DFT results

Task: estimate the r2SCAN result for WP2 deposited on H-terminated diamond(001).
Answer: interface energy 1.74 J/m²

Task: estimate the r2SCAN result for AuCu3 deposited on 6H-SiC(000-1).
Answer: interface energy 1.62 J/m²

Task: estimate the r2SCAN result for IrSn2 deposited on CdS(10-10).
Answer: interface energy 0.81 J/m²

Q: What does r2SCAN give for TaRu on diamond(110)?
A: The interface energy is 2.19 J/m².